DFT results

Compound & Symmetry & Functional & ΔEf [eV/atom] \\
\hline
ZrTaNi2Au2Al2 & P3m1 & SCAN & -0.6 \\